Calculated properties

Compound  Symmetry  System  Method  Remark  Result
monoclinic HfO2  P21/c  Sn on Hf's site next to interstitial H, net spin 0 μB at charge -1 and 1 μB at charge -2, in a metastable form at charge -1  DFT-HSE06  one charge is never the lowest (negative U); the pair isn't bound at some charges; from an extrapolated curve; such values missed their lab check  relaxation energy (charge -2, from the geometry of charge -1) 1.16 eV; Huang Rhys factor (charge -2, from the geometry of charge -1) 28
alpha-aluminium oxide  R-3c  substitutional Cu on the Al site, μ_tot(q = -1) = 1 μB, μ_tot(q = -2) = 0 μB  DFT-r2SCAN  such values missed their lab check  relaxation energy (charge -1, from the geometry of charge -2) 1.56 eV; Huang Rhys factor (charge -1, from the geometry of charge -2) 41; effective phonon energy (charge -1, along the -1/-2 configuration coordinate) 31 meV; relaxation energy (charge -2, from the geometry of charge -1) 1.50 eV; Huang Rhys factor (charge -2, from the geometry of charge -1) 50; effective phonon energy (charge -2, along the -1/-2 configuration coordinate) 24 meV
elemental silicon  -  Si–Au complex (Si_i–Au_Si), μ_tot(q = +1) = 0 μB, μ_tot(q = 0) = 1 μB  DFT-r2SCAN  it has rearranged away from the named sites; one charge is never the lowest (negative U); such values missed their lab check  relaxation energy (charge +1, from the geometry of charge 0) 0.18 eV
wurtzite AlN  P63mc  Re on Al's site, net spin 5 μB at charge -1 and 4 μB at charge -2, in a metastable form at charge -2  DFT-HSE06  such values missed their lab check  relaxation energy (charge -1, from the geometry of charge -2) 0.81 eV; Huang Rhys factor (charge -1, from the geometry of charge -2) 36; effective phonon energy (charge -1, along the -1/-2 configuration coordinate) 18 meV; relaxation energy (charge -2, from the geometry of charge -1) 0.74 eV; Huang Rhys factor (charge -2, from the geometry of charge -1) 27; effective phonon energy (charge -2, along the -1/-2 configuration coordinate) 22 meV
α-quartz silicon dioxide  P3_221  Cu–C complex (Cu_i–C_O), μ_tot(q = +3) = 0 μB, μ_tot(q = +2) = 1 μB, q = +2 in a metastable atomic configuration  HISS  the same atoms are lower as another defect; the pair isn't bound at some charges; an unsure charge correction; such values missed their lab check  relaxation energy (charge +3, from the geometry of charge +2) 1.78 eV; relaxation energy (charge +2, from the geometry of charge +3) 1.71 eV
diamond (carbon)  -  substitutional O dopant, μ_tot(q = 0) = 0 μB, μ_tot(q = -1) = 1 μB  DFT-HSE06  the spin is unsure; may be a broken-symmetry spin state; such values missed their lab check  relaxation energy (charge 0, from the geometry of charge -1) 0.17 eV; Huang Rhys factor (charge 0, from the geometry of charge -1) 2.5; effective phonon energy (charge 0, along the 0/-1 configuration coordinate) 70 meV; relaxation energy (charge -1, from the geometry of charge 0) 0.11 eV; Huang Rhys factor (charge -1, from the geometry of charge 0) 1.8; effective phonon energy (charge -1, along the 0/-1 configuration coordinate) 61 meV
4H-SiC  P63mc  Sc on Si's site next to vanadium (V, which isn't a vacancy) on Si's site, on the quasi-cubic site of Si and the quasi-cubic site of Si, net spin 0 μB at charge 0 and 1 μB at charge -1, in a metastable form at charge 0  DFT-r2SCAN  such values missed their lab check  relaxation energy (charge 0, from the geometry of charge -1) 0.31 eV; Huang Rhys factor (charge 0, from the geometry of charge -1) 3.7; effective phonon energy (charge 0, along the 0/-1 configuration coordinate) 77 meV; relaxation energy (charge -1, from the geometry of charge 0) 0.32 eV; Huang Rhys factor (charge -1, from the geometry of charge 0) 3.7; effective phonon energy (charge -1, along the 0/-1 configuration coordinate) 76 meV
gallium(III) nitride  -  P–Ca complex (P_N–Ca_Ga), μ_tot(q = +1) = 0 μB, μ_tot(q = 0) = 1 μB, q = 0 in a metastable atomic configuration  DD-r2SCAN  a lower electronic state was found; such values missed their lab check  relaxation energy (charge +1, from the geometry of charge 0) 1.62 eV; relaxation energy (charge 0, from the geometry of charge +1) 2.37 eV
hafnium zirconate  Pc  H–vacancy complex (H_i–V_O), O site, CN = 2 Hf + 2 Zr, ⟨d⟩ = 2.19 Å, M = 0 μB (q = -1) and 1 μB (q = -2), metastable geometry for q = -2  HISS  such values missed their lab check  relaxation energy (charge -1, from the geometry of charge -2) 0.90 eV; Huang Rhys factor (charge -1, from the geometry of charge -2) 23; effective phonon energy (charge -1, along the -1/-2 configuration coordinate) 32 meV; effective phonon energy (charge -2, along the -1/-2 configuration coordinate) 30 meV
gallium(III) arsenide  -  vacancy–C complex (V_Ga–C_As), μ_tot(q = 0) = 0 μB, μ_tot(q = -1) = 1 μB, q = -1 in a metastable atomic configuration  DFT-r2SCAN  the same atoms are lower as another defect; the pair isn't bound at some charges; such values missed their lab check  relaxation energy (charge 0, from the geometry of charge -1) 0.36 eV; relaxation energy (charge -1, from the geometry of charge 0) 0.46 eV
germanium  -  Sn–S complex (Sn_Ge–S_Ge), μ_tot(q = +1) = 1 μB, μ_tot(q = 0) = 0 μB  DFT-HSE06  it has rearranged away from the named sites; from an extrapolated curve; such values missed their lab check  relaxation energy (charge +1, from the geometry of charge 0) 0.68 eV
gallium(III) phosphide  -  substitutional Hf on the Ga site, μ_tot(q = +1) = 0 μB, μ_tot(q = 0) = 1 μB  DFT-HSE06  such values missed their lab check  relaxation energy (charge +1, from the geometry of charge 0) 0.09 eV; Huang Rhys factor (charge +1, from the geometry of charge 0) 3.7; effective phonon energy (charge +1, along the +1/0 configuration coordinate) 21 meV; relaxation energy (charge 0, from the geometry of charge +1) 0.09 eV; Huang Rhys factor (charge 0, from the geometry of charge +1) 3.6; effective phonon energy (charge 0, along the +1/0 configuration coordinate) 21 meV
β-gallia  C2/m  O interstitial, μ_tot(q = 0) = 0 μB, μ_tot(q = -1) = 1 μB, q = 0 in a metastable atomic configuration  DFT-HSE06  one charge is never the lowest (negative U); from an extrapolated curve; such values missed their lab check  relaxation energy (charge -1, from the geometry of charge 0) 4.50 eV
hexagonal lanthanum(III) oxide  P-3m1  substitutional Sb on the La site, μ_tot(q = +2) = 0 μB, μ_tot(q = +1) = 1 μB, q = +1 in a metastable atomic configuration  DFT-r2SCAN  one charge is never the lowest (negative U); from an extrapolated curve; such values missed their lab check  relaxation energy (charge +1, from the geometry of charge +2) 1.56 eV
beta-trisilicon tetranitride  -  vacancy–Al complex (V_N–Al_Si), N site in a shell of 3 Si, mean radius 1.74 Å, charge states -1 and -2 with net moments of 1 μB and 0 μB respectively  HISS  the pair isn't bound at some charges; such values missed their lab check  relaxation energy (charge -1, from the geometry of charge -2) 0.96 eV; Huang Rhys factor (charge -1, from the geometry of charge -2) 17; effective phonon energy (charge -1, along the -1/-2 configuration coordinate) 50 meV; relaxation energy (charge -2, from the geometry of charge -1) 0.98 eV; Huang Rhys factor (charge -2, from the geometry of charge -1) 16; effective phonon energy (charge -2, along the -1/-2 configuration coordinate) 55 meV
m-zirconium oxide  -  substitutional Ni on the Zr site, μ_tot(q = -2) = 2 μB, μ_tot(q = -3) = 1 μB  DFT-HSE06  from an extrapolated curve; such values missed their lab check  relaxation energy (charge -3, from the geometry of charge -2) 1.50 eV
zinc(II) oxide  -  substitutional C on the O site, μ_tot(q = +4) = 0 μB, μ_tot(q = +3) = 1 μB  DFT-HSE06  the same atoms are lower as another defect; one charge is never the lowest (negative U); an unsure charge correction; such values missed their lab check  relaxation energy (charge +4, from the geometry of charge +3) 1.18 eV; Huang Rhys factor (charge +4, from the geometry of charge +3) 66; effective phonon energy (charge +4, along the +4/+3 configuration coordinate) 15 meV; effective phonon energy (charge +3, along the +4/+3 configuration coordinate) 16 meV
zinc-blende SiGe  F-43m  Ga on Si's site next to a vacancy of Ge, an ordered alloy, net spin 1 μB at charge 0 and 2 μB at charge -1  DFT-HSE06  the same atoms are lower as another defect; the spin is unsure; such values missed their lab check  relaxation energy (charge 0, from the geometry of charge -1) 0.13 eV; Huang Rhys factor (charge 0, from the geometry of charge -1) 16; effective phonon energy (charge 0, along the 0/-1 configuration coordinate) 8 meV; relaxation energy (charge -1, from the geometry of charge 0) 0.21 eV; Huang Rhys factor (charge -1, from the geometry of charge 0) 20; effective phonon energy (charge -1, along the 0/-1 configuration coordinate) 11 meV
bixbyite indium sesquioxide  Ia-3  substitutional As on the O site, μ_tot(q = +4) = 1 μB, μ_tot(q = +3) = 0 μB  HISS  it has rearranged away from the named sites; one charge is never the lowest (negative U); such values missed their lab check  relaxation energy (charge +4, from the geometry of charge +3) 1.04 eV; Huang Rhys factor (charge +4, from the geometry of charge +3) 47; effective phonon energy (charge +4, along the +4/+3 configuration coordinate) 18 meV; relaxation energy (charge +3, from the geometry of charge +4) 1.13 eV; Huang Rhys factor (charge +3, from the geometry of charge +4) 46; effective phonon energy (charge +3, along the +4/+3 configuration coordinate) 21 meV